1. RhCuAuIn (No. 47): DFT-r2SCAN G 62.8 GPa, Young's modulus 167 GPa, Poisson ratio 0.33, density 12.7 g cm⁻³, bulk modulus B 161 GPa, Ranganathan–Ostoja-Starzewski anisotropy index 0.56
2. K<sub>2</sub>ThP<sub>2</sub> (No. 164): r²SCAN+rVV10 ΔH<sub>f</sub> -0.90 eV/atom
3. Mg<sub>3</sub>NiPd<sub>2</sub>Ga<sub>3</sub> (No. 189): DFT-r2SCAN 4p-projected electron count per Ga site in the occupied bands 2.6, occupied Ga 4p band center relative to the Fermi level -3.24 eV
4. sillenite Bi<sub>25</sub>FeO<sub>40</sub> (No. 195): r²SCAN+SOC orbital contribution to the Fe magnetic moment with spins oriented along the a axis 0.012 μ_B
5. LaNi (No. 62): DFT-r2SCAN ⟨V<sub>Bader</sub>⟩(La) 24.1 Å³, ⟨V<sub>Bader</sub>⟩(Ni) 21.0 Å³
6. ScInSe<sub>3</sub> (No. 36): r²SCAN+rVV10 density 5.16 g cm⁻³
7. Ag3Br2Cl (P3m1): r²SCAN+rVV10 energy separation ΔE to the next valence band 0.00 eV
8. BaSb2Te4 (Fdd2): r²SCAN+rVV10 centroid of the occupied Te 5s PDOS (E<sub>VBM</sub> = 0) -10.52 eV, 5p-projected electron count per Te site in the occupied bands 4.6, centroid of the occupied Te 5p PDOS (E<sub>VBM</sub> = 0) -1.94 eV